Computed values

rev-vdW-DF2 gives the reaction Rh(EtCp)(chd)* + O* → Rh(cyclo[C(CHCH3)CHCHCHCH])(chd)* + OH* on Rh(100) (chd: 1,3-cyclohexadiene) (remark: this method missed its lab check) an activation barrier from the separately adsorbed reactants of 0.87 eV.